Simulation summary

Within DFT (LDA), magnesium zirconium trioxide (MgZrO3) (space group Pm-3m) is found to have an electron effective mass of 0.24 mₑ.

Within DFT (LDA), YLiOS (space group P3m1) is found to have an electron effective mass of 0.81 mₑ.